Calculated properties

formula	system	method	d_min(Cl_ads-Ir_surf) [angstrom]	d_min(Hf_ads-O_surf) [angstrom]	largest Hf-Cl bond length change upon adsorption [angstrom]
HfCl4 adsorbed on Ir(111), with a quarter layer of O in fcc hollows (2×2)	coverage 0.98 per nm², intact	r²SCAN+rVV10	2.44	2.12	0.240